LuNaPo2 (#166), +0.8% uniaxial strain parallel to [11-20] / r²SCAN / strain energy: 0.357 meV/atom / axial stress under uniaxial loading (tensile positive): 0.432 GPa